DFT results

At the GGA-PBE level, a neutral O vacancy (site 1 of 8) in LaScTa2O8 (space group Cm) (24-atom cell) shows a mean outward relaxation of the nearest neighbours around the defect of -0.016 Å and a largest displacement of a host atom of 0.770 Å.

At the GGA-PBEsol level, a neutral Co-on-Si antisite (10-fold site) in CoAgSi4 (space group R-3m) (24-atom cell) shows a mean outward relaxation of the nearest neighbours around the defect of -0.081 Å and a largest displacement of a host atom of 0.275 Å.

At the GGA-PBEsol level, a neutral As-on-Ga antisite (site 5 of 5) in Ga5As4Sb (space group Cm) (30-atom cell) shows a mean outward relaxation of the nearest neighbours around the defect of 0.100 Å and a largest displacement of a host atom of 0.154 Å.

At the GGA-PBE level, a neutral oxygen vacancy (V_O) in MgO (space group #225) (32-atom host supercell) shows a mean outward relaxation of the nearest neighbours around the defect of 0.013 Å and a largest displacement of a host atom of 0.013 Å.

At the GGA-PBE level, a neutral scandium vacancy (V_Sc) in ScN (space group #139) (32-atom supercell at -3% (001) epitaxial strain) shows a mean outward relaxation of the nearest neighbours around the defect of 0.111 Å and a largest displacement of a host atom of 0.156 Å.

At the GGA-PBEsol level, a neutral silicon vacancy (V_Si) (site 2 of 2) in ZnSiO3 (space group #44) (30-atom host supercell) shows a mean outward relaxation of the nearest neighbours around the defect of 0.220 Å and a largest displacement of a host atom of 0.976 Å.

At the GGA-PBE level, a neutral N vacancy in TaMoN (space group P4/nmm) (24-atom cell) shows a mean outward relaxation of the nearest neighbours around the defect of -0.022 Å and a largest displacement of a host atom of 0.121 Å.

According to GGA-PBE, a neutral indium vacancy (V_In) (site 1 of 3) in AlIn3N4 (space group #160) (32-atom host supercell) (remark: doubtful) has a mean outward relaxation of the nearest neighbours around the defect of 0.145 Å.

According to GGA-PBEsol, neutral cobalt on the zinc site (Co_Zn) in ZnCoO2 (space group #115) (32-atom host supercell) has a mean outward relaxation of the nearest neighbours around the defect of -0.028 Å and a largest displacement of a host atom of 0.077 Å.

At the r2SCAN meta-GGA level, a neutral zinc vacancy (V_Zn) in Zn2MgAs2P4 (space group #111) (36-atom host supercell) shows a mean outward relaxation of the nearest neighbours around the defect of 0.399 Å and a largest displacement of a host atom of 1.669 Å.

At the DFT-LDA level, a neutral silicon vacancy (V_Si) (next to 4 Co) in NiCo2Si6 (space group #164) (36-atom host supercell) shows a mean outward relaxation of the nearest neighbours around the defect of -0.031 Å and a largest displacement of a host atom of 0.098 Å.

According to GGA-PBE, neutral titanium on the hafnium site (Ti_Hf) in HfTi3CN3 (space group #160) (32-atom host supercell) has a mean outward relaxation of the nearest neighbours around the defect of -0.030 Å and a largest displacement of a host atom of 0.037 Å.

According to r2SCAN meta-GGA, a neutral arsenic vacancy (V_As) (site 2 of 4) in Al2GaBAs4 (space group #6) (32-atom host supercell) (remark: doubtful: the result may have an error that comes from the set-up or the analysis) has a mean outward relaxation of the nearest neighbours around the defect of 0.400 Å.

At the PBE+D3(BJ) level, a neutral O vacancy in NbOI2 (space group P1) (32-atom cell) shows a mean outward relaxation of the nearest neighbours around the defect of 0.198 Å and a largest displacement of a host atom of 0.277 Å.

According to GGA-PBEsol, a neutral Ga-on-La antisite in rhombohedral LaGaO3 (space group R-3c) (30-atom cell) has a mean outward relaxation of the nearest neighbours around the defect of -0.443 Å and a largest displacement of a host atom of 0.558 Å.

At the GGA-PBEsol level, neutral indium on the arsenic site (In_As) in In3AsSb2 (space group #156) (24-atom host supercell) shows a mean outward relaxation of the nearest neighbours around the defect of 0.086 Å and a largest displacement of a host atom of 0.131 Å.